DFT results

Crystal; Case; Method; Bader charge of the reacting Ru atom at the transition state [e]; Bader charge of the reacting S atom at the transition state [e]; Bader charge of the reacting H atom at the transition state [e]
pristine Ru(0001); "reaction MeSH → SMe* + H* (by S-H scission; MeSH = methanethiol), 1.01 nm² supercell"; r2SCAN+rVV10; -0.03; -0.13; -0.03